Simulation summary

According to DFT (r2SCAN), KCd2Zn2As2P (R-3m) has a hole mass (in the ab plane) of 0.37 m_e and a hole mass (along c) of 4.5 m_e.
According to r2SCAN+rVV10, LiTlPo (P4/nmm) has a hole mass (in the ab plane) of 0.26 m_e and a hole mass (along c) of 1.3 m_e.